First-principles data

When a surface O atom (bonded to Hf, and to Si of the adsorbate; accepting an H bond from O; level with the adsorbate-free surface's top heavy atom) beside the adsorbed product of the step O-SiMe2(NMe2)* + H2O → O-SiMe2(OH)* + HNMe2 (earlier: SiMe2(NMe2)2 binds at O-H and loses NMe2 as HNMe2) on hydroxylated monoclinic HfO₂ (1̄11) facet with 2.3 terminal OH and 2.3 μ-OH groups per nm² (coverage = 0.76/nm2) is calculated with r2SCAN+rVV10 (remark: the product may have lower forms), the d(O–Hf) is 2.05 Å, the oxygen–silicon bond distance to the adsorbate is 1.62 Å and the length of the hydrogen bond accepted from oxygen, measured between H and the acceptor is 2.12 Å.